Calculated properties

crystal	case	theory	remark	result
zinc-blende-type GaN alloyed with La at a cation fraction of 25%	fully relaxed, single Ga<sub>36</sub>La<sub>12</sub>N<sub>48</sub> SQS	HSE06 on r²SCAN+rVV10 geometries	not checked against measurements; sensitive to the k-mesh or electronic state	energy relative to the wurtzite phase 78.9 meV per formula unit
gaseous LaS⁺	singlet, cation of: lanthanum monosulfide	ωB97X-D3(BJ)	-	Hirshfeld charge on the La atom 1.36 e; Hirshfeld charge on the S atom -0.36 e
isolated Br⁰–Zr⁰ atom pair	lowest state found, referenced to the free atoms	scalar-relativistic PBE0	not checked against measurements	interaction energy (0.7 Å apart) 676.4 eV; interaction energy (0.8 Å apart) 420.6 eV; interaction energy (0.9 Å apart) 272.8 eV; interaction energy (1 Å apart) 180.1 eV; interaction energy (1.1 Å apart) 120.2 eV; interaction energy (1.2 Å apart) 80.58 eV
H-terminated Si(111) (one H per surface Si atom)	etch step (*Si)GeCl3 + H2O(g) → *SiH + GeCl3(OH)(g) (H2O breaking the last Ge-Si back bond), 1.15 nm² supercell	HSE06-D3(BJ)//r²SCAN+rVV10 with a CCSD(T) cluster correction	not checked against measurements	adsorption energy before reaction (negative if bound) -0.20 eV; reaction energy (from the separated reactants to the separated products) 0.63 eV; reaction energy (from the separated reactants to the adsorbed products, before desorption) 0.26 eV; desorption energy of the gaseous product 0.37 eV
an O vacancy with added H near the interface of HfO2 on Si(001)	0.3 Å into the amorphous HfO2 from interface 1, the upper (001) face of Si against HfO2	DFT-HSE06	one site in one model; the defect moves or rebonds away from this site; a nearby site is lower; not checked against measurements	binding energy (positive if bound) relative to a free H atom (charge 0 before and after) 1.38 eV
grain-boundary In in fcc Cu, S11 (113)[1-10] symmetric tilt boundary	solute concentration at the boundary of 1 atom/0.85 nm²	DFT-r2SCAN	this method missed its lab check	segregation energy from a substitutional site in bulk Cu (negative if bound) (most stable site) -0.38 eV
CH<sub>3</sub>NCH<sub>2</sub>* → CH<sub>3</sub>NCH* + H* on Co(0001)	-	r²SCAN+rVV10//rev-vdW-DF2	not checked against measurements	reaction energy (each species adsorbed separately) -0.30 eV
isolated Sc⁰–Nb⁰ atom pair	lowest state found, referenced to the free atoms	scalar-relativistic ωB97M-V	not checked against measurements	interaction energy (0.25 Å apart) 9068.7 eV; interaction energy (0.3 Å apart) 6009.0 eV; interaction energy (0.35 Å apart) 4119.4 eV; interaction energy (0.4 Å apart) 2841.9 eV; interaction energy (0.45 Å apart) 2032.9 eV; interaction energy (0.5 Å apart) 1498.4 eV
P42/nmc-phase ZrO<sub>2</sub> with 3.12% O-site vacancies left uncompensated	lattice-matched to the (001) plane of the polar phase at -2% biaxial strain, in its own lowest-energy orientation, Zr<sub>32</sub>O<sub>62</sub> supercell	r²SCAN+rVV10	-	volume per cation site 32.76 Å³; mean in-plane stress (positive if tensile) -6.8 GPa
nitrogen incorporated in place of oxygen in an amorphous InGaZnO<sub>4</sub> network quenched at 3 kelvin per picosecond	In–O bond distances of 2.06, 2.09 and 2.10 Å at this oxygen site before the defect is introduced	DFT-HSE06	a learned potential made the glass; not checked against measurements, and a related check on crystals missed; a single hole may be bound too weakly; one site in one model	transition level below conduction band (+1/0) 1.19 eV; transition level below conduction band (0/-1) 0.40 eV; transition level above valence band (+1/0) 1.45 eV; transition level above valence band (0/-1) 2.24 eV
surface-bound CHCCHC on (210)-oriented HfSi (silicon termination, axial lengths b < c < a)	-	rev-vdW-DF2	-	net Bader charge on the adsorbate -2.79 e; work function change on adsorption (one adsorbate per 1.07 nm²) 0.02 eV; highest harmonic wavenumber of the adsorbate 3009 cm-1
wurtzite Al<sub>0.75</sub>Sc<sub>0.25</sub>N alloyed with Y at 8.33% of the cation sites	(0001) layer biaxially strained by -3%, one Al<sub>32</sub>Sc<sub>12</sub>Y<sub>4</sub>N<sub>48</sub> quasirandom cell, no configurational averaging	r²SCAN+rVV10	this method missed its lab check	electromechanical coupling kt² 8.2 %